Computed values

crystal	symmetry	case	method	result
C11b MoSi₂	-	(001)-oriented surface	DFT-r2SCAN	surface energy σ 2.46 J m-2
Sr3Ta2O8	C2/c	-	DFT-HSE06	magnetic moment 0.00 μ_B/atom
SrTe₄Y₂	P2/m, #10	(011)-oriented surface	r2SCAN+rVV10	surface energy σ 0.58 J m-2
ZrTiN2	R-3m	-	isotropic Eliashberg theory in r2SCAN	superconducting critical temperature Tc (isotropic Migdal–Eliashberg, r2SCAN) 12.6 K
Mo₂Si₆Ta	I4/mmm, #139	(109)-oriented surface	DFT-r2SCAN	surface energy σ 2.30 J m-2
Ge₂O₇Tl₆	P3̄, #147	-	DFT-r2SCAN	theoretical band-gap energy 1.84 eV
TbBiV2W2O12	Pc	-	r2SCAN+U	cell volume per atom 12.0 Å^3/atom
AgNaSe₂	C2/m, #12	-	r2SCAN+rVV10	formation enthalpy -0.47 eV atom⁻¹